Q: What does HSE06 give for substitutional Si next to substitutional Sn in germanium (Ge) (trigonal C_3v center with net charge 0, cell parameters taken from experiment)?
A: The mean Si–Ge distance over 3 neighbors of the defect Si atom in a 64-site cell with one k-point is 2.391 angstrom.